r2SCAN with HSE06 band edges predicts that a CaAl2/6H-SiC(0001) Schottky junction (remark: this method failed its lab check) has a Schottky barrier height for electrons of 1.05 eV and a Schottky barrier height for holes of 1.86 eV.

r2SCAN+rVV10 predicts that Pd3Sn(100) (Pm-3m) deposited on SnF4(001) (I4/mmm) (remark: this method failed a lab check: work of separation) has a work of separation (WoS) of 0.60 J m-2.

r2SCAN+rVV10 gives Ama2 Sr2GeSe4(010) on Pnma Sr3GeO(100) a work of separation (WoS) of 1.29 J m-2, a shortest nearest-neighbour distance across the interface of 2.50 angstrom and an interface dipole potential step ΔV of 0.29 eV.

r2SCAN+rVV10 predicts that HfO2(010) (Pbca) deposited on Ta3N5(110) (Cmcm) has a work of separation (WoS) of 1.90 J m-2, a shortest nearest-neighbour distance across the interface of 2.05 angstrom and an interface dipole potential step ΔV of -0.14 eV.

r2SCAN+rVV10 predicts that LaS(100) (Fm-3m) deposited on TaMoN(001) (P4/nmm) has a work of separation (WoS) of 1.07 J m-2, a shortest nearest-neighbour distance across the interface of 2.60 angstrom and a contact potential V_c of -0.72 eV.

r2SCAN with HSE06 band edges gives HfSi on Si(111), with segregated Ga (remark: this method failed its lab check) a Schottky barrier height for electrons of 0.62 eV and a Schottky barrier height for holes of 0.50 eV.

r2SCAN+rVV10 predicts that Fm-3m KBr(100) on P3121 Te(10-10) has a work of separation (WoS) of 0.21 J m-2, a shortest nearest-neighbour distance across the interface of 3.49 angstrom and an interface dipole potential step ΔV of -0.45 eV.

r2SCAN meta-GGA predicts that a PdGe/CdS(10-10) Schottky junction has an interfacial energy per unit area (γ_int) of 0.90 J m-2.

r2SCAN+rVV10 gives Hf(0001) on top of rock salt-structured KCl(001) (remark: this method failed a lab check: a work of adhesion's change between two substrates) an interfacial cleavage energy of 0.47 J m-2, a work of adhesion (limited to the metal's work of cohesion) of 0.47 J m-2 and a Young–Dupré contact angle of 142 deg.

r2SCAN+rVV10 gives NdGa2(0001) (P6/mmm) deposited on Al2O3(0001) (R-3c) a shortest nearest-neighbour distance across the interface of 2.67 angstrom and an interface dipole potential step ΔV of 1.45 eV.

r2SCAN+rVV10 gives Al(110) (Fm-3m) deposited on Si3Ge(112) (P-4m2) [diamond structure (110)] a shortest nearest-neighbour distance across the interface of 2.50 angstrom and an interface dipole potential step ΔV of -1.05 eV.

r2SCAN+rVV10 gives PdF4(110) (Fdd2) deposited on Si3N4(11-20) (P63/m) a work of separation (WoS) of 3.10 J m-2, a shortest nearest-neighbour distance across the interface of 1.45 angstrom and an interface dipole potential step ΔV of 1.40 eV.

r2SCAN+rVV10 predicts that Al(111) on top of Al2O3(01−12) (corundum type) (remark: this method failed a lab check: a work of adhesion's change between two substrates) has an interfacial cleavage energy of 1.24 J m-2, a work of adhesion (limited to the metal's work of cohesion) of 1.24 J m-2 and a Young–Dupré contact angle of 78 deg. In the lab, Al on Al2O3 (α) shows a work of adhesion of 0.9 J/m² (single crystal, liquid metal, approximate value).

r2SCAN+rVV10 with HSE06 band edges predicts that the LaLuO3(100) (Pnma)/ZnGa2O4(110) (Fd-3m) interface has a valence band offset ΔE_v (positive if lower in the substrate) of 0.14 eV and a conduction band offset ΔE_c (positive if lower in the substrate) of 2.28 eV.

r2SCAN+rVV10 gives BaAl2O4(10-10) (P6322) deposited on FeAs2(010) (Pnnm) a work of separation (WoS) of 0.88 J m-2, a shortest nearest-neighbour distance across the interface of 1.91 angstrom and an interface dipole potential step ΔV of -0.34 eV.

r2SCAN+rVV10 predicts that La2Hf2O7(110) (Fd-3m) deposited on InAs(110) (F-43m) has a work of separation (WoS) of 0.51 J m-2, a shortest nearest-neighbour distance across the interface of 2.12 angstrom and an interface dipole potential step ΔV of -0.89 eV.

r2SCAN+rVV10 with HSE06 band edges gives Ru(0001) on Al2SiO5(001) (andalusite structure) a Schottky barrier height for electrons of 3.87 eV.

r2SCAN meta-GGA predicts that the Si0.75Ge0.25/Si(001) heterostructure with an interfacial Ge or Si atom replaced by Sb (1.69×10¹⁴/cm²) (remark: the alloy is an ordered stand-in) has an energy change on moving the impurity from bulk silicon to the interface of -0.02 eV, an impurity segregation energy (interface minus bulk Si0.75Ge0.25) of 0.01 eV and a partition energy in Si0.75Ge0.25 relative to Si of -0.03 eV.

r2SCAN+rVV10 gives LaRh(010) (Cmcm) deposited on Ca2ZnN2(001) (I4/mmm) a shortest nearest-neighbour distance across the interface of 2.08 angstrom and an interface dipole potential step ΔV of 1.61 eV.

r2SCAN+rVV10 with HSE06 band edges gives Pd2B(010) (Pnnm)/BaSrTi2O6(100) (I4mm) [perovskite (110)] (remark: this method failed a lab check: a barrier's change between two metals on one substrate) a Schottky barrier height for electrons of 0.24 eV and a Schottky barrier height for holes of 3.06 eV.

r2SCAN meta-GGA predicts that lanthanum substitution for nickel at the NiSi(100)/Si(111) interface (1.3×10¹⁴/cm²) (remark: another sort of site lies lower; an idealized interface; this method failed its lab check) has a dopant-induced shift of the electron Schottky barrier of -0.04 eV.

r2SCAN+rVV10 predicts that RuO2(100) (P42/mnm) deposited on YScO3(100) (Pnma) (remark: this method failed a lab check: work of separation) has a work of separation (WoS) of 2.41 J m-2.

r2SCAN+rVV10 with HSE06 band edges predicts that the LaAlO3(10-14) (R-3c)/GaN(110) (F-43m) interface has a valence band offset ΔE_v (positive if lower in the substrate) of -1.81 eV and a conduction band offset ΔE_c (positive if lower in the substrate) of 0.43 eV.

HSE06 + SOC predicts that the InP/In0.375Al0.625As0.6875P0.3125 interface, strained to InP (001) has a conduction band offset ΔE_c (positive if lower in the first layer) of 0.482 eV, a valence band offset ΔE_v (positive if lower in the second layer) of -0.106 eV, a computed band gap E_g of the first layer of 1.384 eV and a computed band gap E_g of the second layer of 1.760 eV.